Computed values

Task: estimate the optB86b-vdW result for ordered Ba0.5Sr0.5Hf0.75Zr0.25O3 [P4mm] (remark: doubtful: it includes the strain energy of another functional's geometry).
Answer: formation energy referenced to the P4/mmm phases of BaSrHf2O6 and BaSrZr2O6 0.124 meV atom⁻¹